1. OH-covered m-HfO<sub>2</sub>(-111) (terminal hydroxyls: 2.3 nm⁻², bridging hydroxyls: 2.3 nm⁻²), reaction O-H* + MoF6 → O-MoF5* + HF (with that O pulled off the surface), 1.31 nm² surface unit cell: r2SCAN+rVV10 H-F distance at the transition state (a bond that the reaction forms) 1.23 Å, Mo-O distance at the transition state (a bond that the reaction forms) 1.80 Å, O-H distance at the transition state (a bond that the reaction breaks) 1.15 Å, Mo-F distance at the transition state (a bond that the reaction breaks) 2.81 Å, lower bound on the transition state's imaginary frequency 572 cm-1, zero-point correction to the transition-state energy (relative to the separated reactants) -0.04 eV